Computed values

Crystal, Space group, Theory, "E_mix (ref. MgHgZn2Se4 and MgHgZn2Te4, both I-42m) [meV/atom]"
monoclinic Zn2HgMgTeSe3, "Cm, #8", HSE06 hybrid DFT, 10.11